Computed values

Within r²SCAN, Si: silicon with 1 N and 1 H added, and 3 Si removed, in charge state −2, structure 47e466 is found to have an energy from the start of -1.98 eV.